Simulation summary

- Mo6TaTi2 (C2/m, #12), (001) surface plane, t_film = 8.2 Å: r2SCAN D(E) averaged from about 0.2 eV below to about 0.2 eV above E_F 0.962 states/eV per atom
- NbPt2 (Immm), (110) surface, 4.6 Å film: PBEsol D(E) averaged from about 0.2 eV below to about 0.2 eV above E_F 0.570 states/eV per atom
- Ag2TcI6 (R-3), sheet, 1 layer: vdW-DF3-opt1 D(E) averaged from about 0.2 eV below to about 0.2 eV above E_F 1.350 states/eV per atom
- Al3PtMg3Ge2 (P-62m, #189), (10-10) surface plane, t_film = 17.5 Å: v2-sregTM D(E) averaged from about 0.2 eV below to about 0.2 eV above E_F 0.247 states/eV per atom